At the r²SCAN level, Ga6AlBi7 in R3m shows a ρ_calc of 7.051 g/cm^3, an average nearest-neighbor distance ⟨d_NN⟩ of 2.751 Å, a unit-cell edge length a of 4.499 Å, a c-axis length of 76.90 Å and a ⟨d⟩ from the Bi site to its 4 NNs of 2.752 Å. At the HSE level, LiMgPtP in No. 216 shows a DOS within ~0.2 eV of E_F of 0.081 states/eV per atom. At the MACE-MPA-0 (machine-learned potential) level, Mg2SnO4 in No. 55 shows a mean atomic volume of 12 Å³ per atom. At the GGA-PBEsol level, CaSnO3 in No. 148 shows a mean electronic dielectric constant ε_∞ of 3.924 and a static refractive index n(0) averaged over directions of 1.981. At the LDA level, InAl3As4 in No. 6 shows a calculated band gap E_g of 1.2 eV. At the LDA level, TiPdNi2Ge2 in No. 99 shows a DOS within ~0.2 eV of E_F of 1.088 states/eV per atom. According to HSE, HgMgSe2 in No. 26 (+3.6% biaxial strain parallel to (001), zero out-of-plane strain) has a calculated band gap E_g of 1.4 eV. According to GGA-PBEsol, Lu2PdZnO6 in No. 148 has a Debye temperature derived from elastic moduli of 338.1 K.